DFT results

Formula; Symmetry; System; Functional; Remark; Energy of formation [eV]
CaPt4Si2; P42/mnm; neutral Pt vacancy (V_Pt), 28-atom supercell, referenced to the pure elements; OFR2; doubtful: it includes the strain energy of another functional's geometry; 1.62
Cs3CuRb2Sb2; R-3m; neutral Sb vacancy (V_Sb), 32-atom supercell, referenced to the pure elements; PBEsol+D3; doubtful: it includes the strain energy of another functional's geometry; 4.13
ordered Hf0.6Ti0.4Se1.8Te0.2; P3m1; neutral Se vacancy (V_Se) (site 1 of 9), 45-atom supercell, referenced to the pure elements; SG4; doubtful: it includes the strain energy of another functional's geometry; 3.42
Li2AgBiCl6; R3; neutral Bi-on-Li antisite (site 2 of 2), 30-atom cell, from the pure elements; PET-OMat-S (machine-learned potential); -; 3.50